| crystal | symmetry | theory | remark | formation energy referenced to the I4/mmm phases of ZrVGe and ZrCrGe [meV atom⁻¹] |
|---|---|---|---|---|
| Zr4V3CrGe4 | C2/m, No. 12 | r2SCAN | doubtful: the cell and its end members may not have kept one structure | -12.52 |